1. Σ57 (445)[1-10] symmetric tilt grain boundary in bcc Mo: r²SCAN + Landauer transport (remark: this method missed its lab check; may not be converged) specific resistance 0.732 fΩ m², mean electron reflection probability 47.0 %, Landauer conductance per area 0.6413 ×10¹⁵ S/m²
2. InMe3 adsorbed on chlorinated rutile TiO2(110), with 2.6 terminal Cl and 2.6 bridging Cl per nm², coverage 0.87 per nm², reacted: split into InCH3 (on Cl and O) and C2H6 (unbound), 2 In-C bonds opened and 1 C-C bond formed: HSE06-D3//r²SCAN+rVV10 (remark: not checked against measurements; depends on the slab's thickness; other products may be lower) reactive adsorption energy from the gas (negative if exothermic) -2.81 eV